| Formula | Symmetry | Case | Method | Remark | Result |
|---|---|---|---|---|---|
| YInI6 | C2 | - | rVV10 | - | electron effective mass 1.09 electron masses |
| tetragonal ScTiP | P4/nmm | - | v2-sregTM | - | density of states within about 0.2 eV of the Fermi level 0.901 states/eV per atom |
| monoclinic W3Se3S2Te | Cm | - | GFN1-xTB (tight binding) | doubtful: it relaxed to a cell whose proportions differ from the given one's by over 8% | hole mass (harmonic mean over directions) 0.541 m_e; highest zone-centre vibration of the computed cell 404.6 cm⁻¹; energy of mixing from W3S5Te and W3Se5Te in the Cm structure -17.40 meV/atom |
| orthorhombic Zr2Al3 (100) | Fdd2 | 9.6 Å film | r2SCAN meta-GGA | - | density of states within about 0.2 eV of the Fermi level 0.654 states/eV per atom |
| ilmenite NiTiO3 | R-3 | Cu substituting for Ni, 12.5% Cu | DD-r2SCANH | not the ground state; doubtful: the cells may be in different spin or electronic states, so their differences needn't come from the stated change | computed widest gap near the Fermi level 1.535 eV; computed gap between filled and empty levels 1.535 eV |
| SrNi2In2 | - | (001) surface slab, about 10 Å thick (on the ordered crystal's own axes), with Al for the outermost In | HISS+SOC | - | density of states within about 0.2 eV of the Fermi level 0.559 states/eV per atom |
| tetragonal U4Te3O4 | I4/mmm | - | r2SCAN meta-GGA | doubtful: it relaxed to a cell whose proportions differ from the given one's by over 8% | density of states within about 0.4 eV of the Fermi level 0.834 states/eV per atom; spin polarisation near the Fermi level 99.86 %; largest spin moment on one atom 2.439 μB |
| tetragonal Ca2CuFeO3S (100) | P4/nmm | 5.6 Å film | DFT (PBEsol) | - | work function 3.6 eV |
| rhombohedral ScTi15Ni8 | R-3m | - | r2SCAN+rVV10 | - | density of states within about 0.4 eV of the Fermi level 1.142 states/eV per atom |
| orthorhombic K2TlPO4 | Imm2 | - | MACE-MPA-0 (machine-learned potential) | - | lowest optical phonon at the zone centre (negative if imaginary) 37.58 cm⁻¹ |
| Ru3RhPt2 | P3m1 | (11-20) surface, 5.4 Å film | HSE06 hybrid DFT | - | work function 4.8 eV |
| tetragonal SnGe4 (100) | I4_1/a | 9.2 Å film, hydrogen-capped | HSE06 hybrid DFT | - | computed smallest direct gap 2.219 eV |